First-principles data

crystal, functional, remark, result
MoHCp adsorbed on Mo/Si-terminated tetragonal MoSi2(110), rev-vdW-DF2, -, closest Mo(ads)–Si(surf) contact 2.37 Å; shortest bond from adsorbate Mo to surface Mo 2.68 Å; closest C(ads)–Mo(surf) contact 2.61 Å; closest H(ads)–Mo(surf) contact 1.88 Å; maximum Mo-C bond length within the adsorbate 2.37 Å; max. C-C bond length (adsorbate) 1.44 Å
Mo(PF3)5 adsorbed on the Si-terminated Mo3Si(110) surface, rev-vdW-DF2, a ligand is bound by another atom than usual, closest Mo(ads)–Si(surf) contact 2.69 Å; closest F(ads)–Mo(surf) contact 2.50 Å; closest P(ads)–Mo(surf) contact 2.33 Å; maximum Mo-P bond length within the adsorbate 2.39 Å; maximum F-P bond length within the adsorbate 1.65 Å; internal Mo-F bond length of the adsorbate 2.53 Å
MoCl4 adsorbed on the Si-terminated Mo5Si3(110) surface, rev-vdW-DF2, "a bond is so stretched that an adsorbate may be little more than its pieces; some starts fell apart, so it may be short-lived", closest Mo(ads)–Si(surf) contact 2.47 Å; shortest bond from adsorbate Mo to surface Mo 3.07 Å; closest Cl(ads)–Si(surf) contact 2.20 Å; closest Cl(ads)–Mo(surf) contact 2.43 Å; maximum Mo-Cl bond length within the adsorbate 2.61 Å